Calculated properties

formula  system  method  remark  result
fcc Cu(111)/rocksalt TaN(001)/fcc Cu(111) heterostructure with a TaN thickness of 4 atomic planes  layers named in order from the bottom, domain matching 5:3:5 in surface cells, strain within 2.8%, close-packed rows offset in azimuth by 14° then 14° relative to the preceding layer, two leads crystallographically aligned  r2SCAN + Landauer transport  this method missed its lab check on sharp joins of pure metals; an idealized interface  RA 2.49 fΩ m²; mean electron reflection probability 73.4 %; area-normalized Landauer conductance 0.2955 ×10¹⁵ S/m²
antipolar orthorhombic (Pbca) ZrO2 with Lu on 3.12% of the cation sites and Nb on 3.12% of the cation sites  stress-free, one quasi-random Zr30LuNbO64 cell  DFT-r2SCAN  not checked against measurements  minimum pseudocubic lattice parameter 5.044 angstrom; intermediate axis length of the pseudocubic unit cell 5.099 angstrom; max(a_pc, b_pc, c_pc) 5.269 angstrom
surface reaction cyclo[C(CHCH₃)CHCHCHCH](ads) → cyclo[C(CHCH₃)CCHCHCH](ads) + H(ads) on NiSi(111) with mixed Ni/Si termination  -  rev-vdW-DF2  this method missed its lab check; the surface itself rearranges  transition-state energy relative to the adsorbed reactant 1.60 eV; E_TS relative to the gas-phase reactant -0.78 eV
single Cu adatom at an Ge-substituted B-type step of Cu(111), with every second edge atom replaced by Ge  -  RPBE  the same calculation in r2SCAN+rVV10 missed its lab check on metal adatoms; the added element's arrangement is assumed  energy change on adsorbing a free atom at the step's foot (negative if bound) -2.713 eV
α-cristobalite SiO2(101) with 4.9 single silanols per nm²  etch step (*O)SiF3 + H2O(g) → *OH + SiF3(OH)(g) (H2O breaking the last Si-O back bond), 1.63 nm² cell  r2SCAN+rVV10  -  E_HOMO − E_vac of the slab (after the step, any gaseous product desorbed) -8.08 eV; slab LUMO energy vs. vacuum after reaction, with any gas-phase product removed -1.50 eV; change in outward dipole moment per cell after the reaction step and removal of any gaseous product, relative to the surface before the step 0.13 e Å
(2,4-dimethylpentadienyl)(ethylcyclopentadienyl)ruthenium adsorbed on amorphous HfO2 with 6.7 OH per nm²  associative (non-dissociative) adsorption at 0.84 nm⁻²  HSE06-D3//r2SCAN+rVV10  not checked against measurements; one small patch, and a learned potential made the glass  ΔE_ads (negative means binding) -1.64 eV
aqueous [Ru(C3H4N2)(H2O)5]³⁺  octahedral, doublet, ligand bound by 1 ring N, protonated at ring N; ligand, in any protonation state: imidazole  ωB97M-V/SMD//B3LYP-D4 with 12 explicit outer waters  -  total IAO charge on the outer water molecules 0.78 e
nitrogen substituting for oxygen in amorphous indium zinc oxide with In:Zn = 1:1  oxygen position formerly bound to zinc at 1.93, 1.95 and 2.18 Å and indium at 2.05 Å, Fermi level at the bottom of the conduction band, relative to half a molecule each of N₂ and O₂  DD-PBE0  a learned potential made the glass; not checked against measurements, and a related check on crystals missed; one site in one model  E_f (q = +1) 5.45 eV; E_f (q = -1) 4.07 eV